DFT results

B on Ga's site in wurtzite GaN in P63mc (charge +1, spin 1/2, about C3v symmetry, nucleus: Ga with 4 N at 1.93 to 2.05 Å, 5.2 Å from the atom with the most spin, mean of 3 alike) was studied in PBEsol on HSE06 geometries, where its ⁶⁹Ga quadrupole coupling constant equals 23.1 MHz and its Voronoi spin population of the atom equals 0.001 electrons. Within HSE, a Ni_Ga center in monoclinic gallium oxide (charge 0, spin 1/2, on the Ga site with 6 O at a mean 2.00 Å, about C1 symmetry, nucleus: Ga with 6 O at 1.90 to 2.12 Å, 3.04 Å from the atom with the most spin) is found to have a ⁶⁹Ga quadrupole coupling constant of 13.7 MHz, a η_Q of 0.50, a Voronoi spin population of the atom of 0.000 electrons and a site-projected net spin of s character (PAW sphere) of -0.001 electrons.